{"formula": "Na2PtO3", "sg": "C2/m", "xc": "PBEsol", "lowest optical phonon at the zone centre (negative if imaginary) [cm⁻¹]": 128.5, "mean electronic relative permittivity": 5.219, "long-wavelength refractive index (mean over directions)": 2.284}
{"formula": "rhombohedral Ge2STe", "sg": "R3m", "case": "under biaxial strain of -0.75% in the (0001) plane", "xc": "MACE-MPA-0 (machine-learned potential)", "remark": "doubtful: it relaxed to a cell whose proportions differ from the given one's by over 8%", "lowest optical phonon at the zone centre (negative if imaginary) [cm⁻¹]": 62.59}
{"formula": "rhombohedral Mg4Pd3Cu", "sg": "R-3m", "xc": "PBEsol", "lowest optical phonon at the zone centre (negative if imaginary) [cm⁻¹]": 84.17}
{"formula": "trigonal Ba3CaPb2O9", "sg": "P-3m1", "xc": "MACE-MPA-0 (machine-learned potential)", "lowest optical phonon at the zone centre (negative if imaginary) [cm⁻¹]": -122.0}
{"formula": "tetragonal NaAlSi", "sg": "P4/nmm", "xc": "PET-OMat-S (machine-learned potential)", "lowest optical phonon at the zone centre (negative if imaginary) [cm⁻¹]": 116.2}
{"formula": "hexagonal MgYAg2", "sg": "P63/mmc", "xc": "MACE-MPA-0 (machine-learned potential)", "lowest optical phonon at the zone centre (negative if imaginary) [cm⁻¹]": 67.09}
{"formula": "TiCo5", "sg": "Cm", "xc": "EAM (force field)", "lowest optical phonon at the zone centre (negative if imaginary) [cm⁻¹]": 88.30}
{"formula": "tetragonal CoNi2Ga", "sg": "P4/mmm", "case": "under biaxial strain of -1% in the (001) plane", "xc": "PBEsol", "lowest optical phonon at the zone centre (negative if imaginary) [cm⁻¹]": 161.7}
{"formula": "rhombohedral AgZnIn2", "sg": "R-3m", "xc": "PET-OMAD-S (machine-learned potential)", "lowest optical phonon at the zone centre (negative if imaginary) [cm⁻¹]": 48.71}
{"formula": "NaAgBaMnV2O8", "sg": "P3m1", "xc": "PET-OMat-S (machine-learned potential)", "lowest optical phonon at the zone centre (negative if imaginary) [cm⁻¹]": -112.1}
{"formula": "tetragonal ZnMoO4", "sg": "I41/a", "xc": "vdW-DF-cx", "lowest optical phonon at the zone centre (negative if imaginary) [cm⁻¹]": 46.75}
{"formula": "tetragonal Hf5In11", "sg": "P4mm", "xc": "MACE-MPA-0 (machine-learned potential)", "lowest optical phonon at the zone centre (negative if imaginary) [cm⁻¹]": 29.40}
{"formula": "tetragonal Ti2WCr3", "sg": "P4/mmm", "xc": "MACE-MPA-0 (machine-learned potential)", "lowest optical phonon at the zone centre (negative if imaginary) [cm⁻¹]": 87.99}
{"formula": "Zr2MoGe2", "sg": "P4/mbm", "xc": "PET-OMAD-S (machine-learned potential)", "lowest optical phonon at the zone centre (negative if imaginary) [cm⁻¹]": 93.85}
{"formula": "tetragonal Mg2ZrCu", "sg": "I4/mmm", "xc": "EAM (force field)", "lowest optical phonon at the zone centre (negative if imaginary) [cm⁻¹]": 88.66}
{"formula": "monoclinic C5H4Br2OS2", "sg": "C2/c", "xc": "rVV10", "lowest optical phonon at the zone centre (negative if imaginary) [cm⁻¹]": 40.98}
{"formula": "Ta5Ti3", "sg": "Im-3m", "xc": "PET-OMat-S (machine-learned potential)", "lowest optical phonon at the zone centre (negative if imaginary) [cm⁻¹]": -53.01}
{"formula": "CoPdNi4", "sg": "C2/m", "xc": "PBEsol", "lowest optical phonon at the zone centre (negative if imaginary) [cm⁻¹]": 124.0}
{"formula": "Y2Se3", "sg": "R-3", "xc": "SevenNet-l3i5 (machine-learned potential)", "lowest optical phonon at the zone centre (negative if imaginary) [cm⁻¹]": 66.42}
{"formula": "trigonal RaZn2P2", "sg": "P-3m1", "xc": "PET-MAD-S 1.6 (machine-learned potential)", "lowest optical phonon at the zone centre (negative if imaginary) [cm⁻¹]": 70.23}
{"formula": "orthorhombic PbNb6O16", "sg": "Amm2", "xc": "PBEsol", "lowest optical phonon at the zone centre (negative if imaginary) [cm⁻¹]": -178.5, "mean electronic relative permittivity": 6.827, "long-wavelength refractive index (mean over directions)": 2.613}
{"formula": "tetragonal Cu5AgSe", "sg": "P4/mmm", "xc": "SevenNet-0 (machine-learned potential)", "lowest optical phonon at the zone centre (negative if imaginary) [cm⁻¹]": 79.18}
{"formula": "BaSeBr", "sg": "Immm", "xc": "PET-OMAD-S (machine-learned potential)", "lowest optical phonon at the zone centre (negative if imaginary) [cm⁻¹]": 43.94}
{"formula": "rhombohedral ScAuTe2", "sg": "R-3m", "xc": "MACE-MPA-0 (machine-learned potential)", "lowest optical phonon at the zone centre (negative if imaginary) [cm⁻¹]": -28.74}